Compound, System, Functional, Remark, net Ru growth per cycle at 300 °C [atoms/nm²]
EBCHDRu–purge–NH3–purge sequence for thermal ALD of Ru on a Ru(10-15) substrate, "doses: 10 Pa for 2 s then 100 Pa for 10 s, with 5 s purges, PhEt: ethylbenzene, chd: 1,3-cyclohexadiene", a mean-field microkinetic model on r²SCAN+rVV10//rev-vdW-DF2 (worse than guessing on published processes), "this model missed its lab check; every site acts as a step edge in the model; the precursor already loosens a ligand as it lands; the model has no sink for the precursor's carbon, so any that stays limits growth; self-limited growth, with solid C favoured; growth that counts as self-limited may still rise with the dose", 23